Computed values

## α-cristobalite SiO2(101) with 4.9 single silanols per nm², etch step (*O)3SiCl + Cl2(g) → (*O)2SiCl2 + *OCl (Cl2 breaking the Si-O back bond), 1.63 nm² cell
HSE06-D3(BJ)//r2SCAN+rVV10 with a CCSD(T) cluster correction results
remark: r2SCAN+rVV10 missed its lab check on barriers; a lower path may exist
activation barrier (from the adsorbed state): 3.53 eV
transition-state energy (relative to the separated reactants): 3.18 eV
reverse barrier: 0.95 eV
overall barrier (largest rise from any state to a later one): 3.53 eV

## Si(111), with one F on each top Si atom, etch step (*Si)SiF3 + HF(g) → *SiH + SiF4(g) (HF breaking the last Si-Si back bond; once the site has reacted with 2 F2), 1.15 nm² cell
HSE06-D3(BJ)//r2SCAN+rVV10 results
remark: r2SCAN+rVV10 missed its lab check on barriers; a lower path may exist; an adsorbed atom starts beneath the surface
activation barrier (from the adsorbed state): 1.67 eV
transition-state energy (relative to the separated reactants): 1.52 eV
reverse barrier (from the adsorbed products): 3.67 eV
overall barrier (largest rise from any state to a later one, desorption included): 1.67 eV